With PBE0-D3(BJ)/SMD//B3LYP-D4, we obtain for Si–N bond cleavage by aqueous HF$_{2}$⁻ in the silicon nitride cluster model Si(OH)$_{3}$-NH$_{2}$ (+1 explicit H2O, [etchant] = 1 M, associative route) (remark: this method missed its lab check; the change with temperature is unreliable; with so few waters the barrier may be far off; ωB97M-V's Si-N barriers are far below those from measured etch rates) a log10 of the Eyring rate per bond in s⁻¹ (80 °C, 1 mol/L of etchant) of 3.5.
With PBE0-D3(BJ)/SMD//B3LYP-D4, we obtain for the rupture of the Si–H bond in SiH$_{3}$-H by hydrolysis in aqueous medium with H$_{3}$PO$_{4}$ as promoter (microsolvated by 3 additional H2O, c(etchant) = 1 mol/L, direct path without an adduct) (remark: this method missed its lab check; the change with temperature is unreliable) a log10 of the Eyring rate per bond in s⁻¹ (80 °C, 1 mol/L of etchant) of -5.7 and a log10 of the Eyring rate per bond in s⁻¹ (160 °C, 1 mol/L of etchant) of -3.7.
Calculations on HF$_{2}$⁻/NH$_{4}$⁺ etching of the Si-H bond of SiH$_{3}$-H in water (associative route in 1 M pre-associated etchant with 3 extra explicit solvent waters) with DLPNO-CCSD(T)/CBS//B3LYP-D4 plus ωB97M-V/SMD solvation (remark: this method missed its lab check; the change with temperature is unreliable) yield a log10 of the Eyring rate per bond in s⁻¹ (80 °C, 1 mol/L of preassociated etchant) of -0.2.
Calculations on the cleavage by aqueous HCl of the Ti–N bond in a Ti(OH)$_{3}$-NH$_{2}$ cluster modeling the oxidized surface of titanium nitride (microsolvated by 3 additional H2O, c(preassociated etchant) = 1 mol/L, entering ligand first adds to the metal center) with r²SCAN-D4/SMD//B3LYP-D4 (remark: this method missed its lab check; the change with temperature is unreliable; the metal has fewer neighbors than in many solids, so may react far more easily than its film; the metal may hold too few waters; ωB97M-V's barriers on metals are below measured ones) yield a log10 of the Eyring rate per bond in s⁻¹ (80 °C, 1 mol/L of preassociated etchant) of 7.0.
Calculations on F⁻-assisted aqueous H$_{2}$O$_{2}$ oxidation of Si-H in the Si(SiH$_{3}$)(OH)$_{2}$-H model cluster of silicon (3 extra waters included explicitly, relative to the preassociated etchant at 1 M, multistep oxidation path) with ωB97M-V/C-PCM//B3LYP-D4 (remark: this method missed its lab check; the change with temperature is unreliable; probably too high, as this functional overestimates saddles with a long O-O bond) yield a log10 of the Eyring rate per bond in s⁻¹ (80 °C, 1 mol/L of preassociated etchant) of -3.2.
Calculations on the aqueous oxidation of the Si-Ge bond of SiH(GeH3)(OH)-GeH3 (a cluster model of SiGe) by H2O2 with F⁻ (3 further explicit waters, etchant at 1 mol/L, its parts already together, multistep oxidation) with LC-ωPBE-D3(BJ)/SMD//B3LYP-D4 (remark: this method missed its lab check; the change with temperature is unreliable; ωB97M-V's barriers for Ge and SiGe are far above those from measured etch rates) yield a log10 of the Eyring rate per bond in s⁻¹ (80 °C, 1 mol/L of preassociated etchant) of -1.7.
With ωB97M-V/C-PCM//B3LYP-D4, we obtain for aqueous-phase Si–N bond scission by H$_{3}$PO$_{4}$ + H$_{3}$O⁺ in the SiCN model cluster Si(CH$_{3}$)$_{3}$-NHSiH$_{3}$ (3 more waters included explicitly, 1 mol dm⁻³ etchant with its components already associated, proceeds directly with no adduct) (remark: this method missed its lab check; the change with temperature is unreliable; ωB97M-V's Si-N barriers are far below those from measured etch rates) a log10 of the Eyring rate per bond in s⁻¹ (80 °C, 1 mol/L of preassociated etchant) of 7.4 and a log10 of the Eyring rate per bond in s⁻¹ (160 °C, 1 mol/L of preassociated etchant) of 6.6.
With LC-ωPBE-D3(BJ)/SMD//B3LYP-D4, we obtain for the cleavage of the Ge-H bond of Ge(SiH$_{3}$)$_{3}$-H (a cluster model of SiGe) by F⁻ with NH$_{4}$⁺ in aqueous solution (3 more waters included explicitly, 1 mol dm⁻³ etchant with its components already associated, proceeds directly with no adduct) (remark: this method missed its lab check; the change with temperature is unreliable; ωB97M-V's barriers for Ge and SiGe are far above those from measured etch rates) a log10 of the Eyring rate per bond in s⁻¹ (80 °C, 1 mol/L of preassociated etchant) of -12.1.
With DLPNO-CCSD(T)/CBS//B3LYP-D4 plus ωB97M-V/SMD solvation, we obtain for Si-O bond breaking by OH⁻(aq) in SiO$_{2}$ modeled as a SiF$_{3}$-OSiH$_{3}$ cluster (associative pathway, 4 additional explicit waters, etchant concentration 1 mol/L) (remark: this method missed its lab check; the change with temperature is unreliable) a log10 of the Eyring rate per bond in s⁻¹ (80 °C, 1 mol/L of etchant) of 1.1.
Calculations on the aqueous cleavage of the Ge-Ge bond of GeH2(OH)-GeH3 (a cluster model of germanium) by HF with H3O⁺ (3 further explicit waters, etchant at 1 mol/L, its parts already together, direct path with no adduct) with ωB97M-V/C-PCM//B3LYP-D4 (remark: this method missed its lab check; the change with temperature is unreliable; ωB97M-V's barriers for Ge and SiGe are far above those from measured etch rates) yield a log10 of the Eyring rate per bond in s⁻¹ (80 °C, 1 mol/L of preassociated etchant) of -14.9.
Calculations on aqueous scission of the Si-Si bond in SiHF-Si by HF together with H$_{3}$O⁺ on the edge of a 10-atom silicon cage terminated with H, a cluster model of Si (100) (associative route in 1 M pre-associated etchant with 3 extra explicit solvent waters) with r²SCAN-D4/SMD//B3LYP-D4 (remark: this method missed its lab check; the change with temperature is unreliable; B3LYP-D4 and ωB97M-V disagree, so the saddle may be misplaced) yield a log10 of the Eyring rate per bond in s⁻¹ (80 °C, 1 mol/L of preassociated etchant) of -3.6.
With r²SCAN-D4/SMD//B3LYP-D4, we obtain for HF attack on a GeH$_{2}$(SiH$_{3}$)-SiH$_{3}$ cluster representing SiGe with Ge–Si bond rupture in aqueous medium (microsolvated by 4 additional H2O, c(etchant) = 1 mol/L, direct path without an adduct) (remark: this method missed its lab check; the change with temperature is unreliable; ωB97M-V's barriers for Ge and SiGe are far above those from measured etch rates) a log10 of the Eyring rate per bond in s⁻¹ (80 °C, 1 mol/L of etchant) of -12.8.
With PBE0-D3(BJ)/SMD//B3LYP-D4, we obtain for Si–Si bond cleavage in Si(OH)$_{3}$-Si(GeH$_{3}$)$_{3}$ (SiGe cluster model) by H2O in aqueous solution (direct pathway with no adduct intermediate, in pure water, 3 extra water molecules treated explicitly) (remark: this method missed its lab check; the change with temperature is unreliable) a log10 of the Eyring rate per bond in s⁻¹ (80 °C, in pure water) of -0.4 and a log10 of the Eyring rate per bond in s⁻¹ (160 °C, in pure water) of 0.4.
With ωB97M-V/C-PCM//B3LYP-D4, we obtain for Si-O bond breaking by HF$_{2}$⁻(aq) in SiO$_{2}$ modeled as a Si(OSiH$_{3}$)F$_{2}$-OSiH$_{3}$ cluster (associative pathway, 2 additional explicit waters, etchant concentration 1 mol/L) (remark: this method missed its lab check; the change with temperature is unreliable) a log10 of the Eyring rate per bond in s⁻¹ (80 °C, 1 mol/L of etchant) of 6.1.
Calculations on Si–Si bond cleavage in the silicon cluster model SiH$_{3}$-SiH$_{3}$ by NH$_{2}$O⁻ in aqueous solution (associative pathway, 3 additional explicit waters, etchant concentration 1 mol/L) with PBE0-D3(BJ)/SMD//B3LYP-D4 (remark: this method missed its lab check; the change with temperature is unreliable) yield a log10 of the Eyring rate per bond in s⁻¹ (80 °C, 1 mol/L of etchant) of 4.0.
Calculations on aqueous HF$_{2}$⁻ etching of the Si–Si bond in SiH$_{2}$(NH$_{2}$)-SiH$_{3}$, a cluster model of Si-rich nitride (associative pathway, 3 additional explicit waters, etchant concentration 1 mol/L) with LC-ωPBE-D3(BJ)/SMD//B3LYP-D4 (remark: this method missed its lab check; the change with temperature is unreliable) yield a log10 of the Eyring rate per bond in s⁻¹ (80 °C, 1 mol/L of etchant) of 5.2.
With ωB97M-V/C-PCM//B3LYP-D4, we obtain for aqueous-phase In–O bond scission by HF + H$_{3}$O⁺ in the In$_{2}$O$_{3}$ model cluster In(OH)F(H$_{2}$O)-OIn(OH)$_{2}$(H$_{2}$O) (microsolvated by 3 additional H2O, c(preassociated etchant) = 1 mol/L, entering ligand first adds to the metal center) (remark: this method missed its lab check; the change with temperature is unreliable; a structure keeps a stray imaginary mode; the metal has fewer neighbors than in many solids, so may react far more easily than its film; the metal may hold too few waters; ωB97M-V's barriers on metals are below measured ones; forms with a further bridge, which can be much lower, were left out) a log10 of the Eyring rate per bond in s⁻¹ (80 °C, 1 mol/L of preassociated etchant) of 5.8.
Calculations on Si-H bond oxidation of Si(OH)$_{3}$-H by H$_{2}$O$_{2}$/NH$_{3}$ in water (3 extra waters included explicitly, relative to the preassociated etchant at 1 M, multistep oxidation path) with PBE0-D3(BJ)/SMD//B3LYP-D4 (remark: this method missed its lab check; the change with temperature is unreliable) yield a log10 of the Eyring rate per bond in s⁻¹ (80 °C, 1 mol/L of preassociated etchant) of 1.2.
Calculations on the oxidation of the Si-Si bond of Si(OH)-Si by H$_{2}$O$_{2}$ with NH$_{3}$ in water, at a corner of a ten-atom silicon cage capped with H as on a (111) face (cluster model) (3 extra waters included explicitly, relative to the preassociated etchant at 1 M, multistep oxidation path) with r²SCAN-D4/SMD//B3LYP-D4 (remark: this method missed its lab check; the change with temperature is unreliable; rough, as its top isn't a saddle) yield a log10 of the Eyring rate per bond in s⁻¹ (80 °C, 1 mol/L of preassociated etchant) of 1.3.
With r²SCAN-D4/SMD//B3LYP-D4, we obtain for Si–Ge bond cleavage in SiH(OH)$_{2}$-GeH$_{3}$ (SiGe cluster model) by OH⁻ and N(CH$_{3}$)$_{4}$⁺ in aqueous solution (associative route in 1 M pre-associated etchant with 3 extra explicit solvent waters) (remark: this method missed its lab check; the change with temperature is unreliable; ωB97M-V's barriers for Ge and SiGe are far above those from measured etch rates) a log10 of the Eyring rate per bond in s⁻¹ (80 °C, 1 mol/L of preassociated etchant) of 6.0.
With PBE0-D3(BJ)/SMD//B3LYP-D4, we obtain for the aqueous oxidation of the Si-H bond of SiH2(GeH3)-H (a cluster model of SiGe) by H2O2 with HCl (3 further explicit waters, etchant at 1 mol/L, its parts already together, one-step oxidation) (remark: this method missed its lab check; the change with temperature is unreliable) a log10 of the Eyring rate per bond in s⁻¹ (80 °C, 1 mol/L of preassociated etchant) of -5.9.
Calculations on Mo-O bond breaking by F⁻(aq) in MoO$_{3}$ modeled as a MoO$_{2}$(OH)-OMoO$_{2}$OH cluster (pathway with the entering group first bound to the metal, at 1 M etchant with 2 more explicit waters) with LC-ωPBE-D3(BJ)/SMD//B3LYP-D4 (remark: this method missed its lab check; the change with temperature is unreliable; the metal has fewer neighbors than in many solids, so may react far more easily than its film; the metal may hold too few waters; ωB97M-V's barriers on metals are below measured ones; forms with a further bridge, which can be much lower, were left out) yield a log10 of the Eyring rate per bond in s⁻¹ (80 °C, 1 mol/L of etchant) of 6.5.
With r²SCAN-D4/SMD//B3LYP-D4, we obtain for the cleavage of the Ge–O bond of the germanium silicate cluster model GeF$_{3}$-OSi(OH)$_{3}$ by HF$_{2}$⁻ in water (associative pathway, 3 additional explicit waters, etchant concentration 1 mol/L) (remark: this method missed its lab check; the change with temperature is unreliable) a log10 of the Eyring rate per bond in s⁻¹ (80 °C, 1 mol/L of etchant) of 7.0.
With LC-ωPBE-D3(BJ)/SMD//B3LYP-D4, we obtain for Zr-O bond breaking by F⁻(aq) in ZrO$_{2}$ modeled as a Zr(OH)$_{3}$-OZr(OH)$_{3}$ cluster (1 further explicit water, [etchant] = 1 M, path with the metal binding the incoming group first) (remark: this method missed its lab check; the change with temperature is unreliable; the metal has fewer neighbors than in many solids, so may react far more easily than its film; the metal may hold too few waters; with so few waters the barrier may be far off; ωB97M-V's barriers on metals are below measured ones; forms with a further bridge, which can be much lower, were left out) a log10 of the Eyring rate per bond in s⁻¹ (80 °C, 1 mol/L of etchant) of 3.5.